| Compound | Case | Functional | Result |
|---|---|---|---|
| otherwise unpassivated InAs(110) surface | reaction H* + H* → H2(g) (recombinative desorption) at two top atoms that face each other across a trough (In-H and As-H), in-plane supercell area 1.57 nm² | r2SCAN+rVV10 | d(H–H) at the TS (bond formed) 1.30 angstrom; R(In-H) in the transition-state geometry, bond broken 1.91 angstrom; R(As-H) in the transition-state geometry, bond broken 1.69 angstrom; lower-bound estimate of the transition structure's imaginary frequency 1039 cm^-1 |
| clean Cu(100) | reaction H2 → H* + H* (dissociative adsorption), in-plane supercell area 1.01 nm² | r2SCAN+rVV10 | R(H-H) in the transition-state geometry, bond broken 1.08 angstrom; lower-bound estimate of the transition structure's imaginary frequency 908 cm^-1 |
| otherwise H-covered Ge(110) | reaction AsH2* + H* → AsH* + H2(g) (elimination from an adsorbed fragment; the group's H leaves with the other site's H) at two bonded surface atoms (Ge-AsH2 and Ge-H), 1.36 nm² cell | r2SCAN+rVV10 | d(H–H) at the TS (bond formed) 0.78 angstrom; R(As-H) in the transition-state geometry, bond broken 2.41 angstrom; R(Ge-H) in the transition-state geometry, bond broken 2.36 angstrom; lower-bound estimate of the transition structure's imaginary frequency 263 cm^-1 |